First-principles data

Within r2SCAN meta-GGA, the (10-10) face of C14 Laves phase Mg2Cu3Si is found to have a work function of 4.00 eV.
Within r2SCAN+rVV10, Zr4AsTe5 (Cm) is found to have a bulk modulus of 56 GPa.
Sc3IrO6 (R-3) was studied in r2SCAN meta-GGA, where its depth of the self-trapped hole's level equals 1.13 eV and its hole self-trapping energy equals 0.452 eV.
4H-SiC (P63mc) was studied in r2SCAN+rVV10, where its shear modulus equals 202 GPa and its Young's modulus equals 469 GPa. Experiment gives it a Young's modulus of 480 GPa (4H, single crystal, 298 K, p-type layer, doubly-clamped beams, resonant beam frequency). Experiment gives SiC (phase not stated) a shear modulus of 181 GPa (ceramic, 99.99% pure).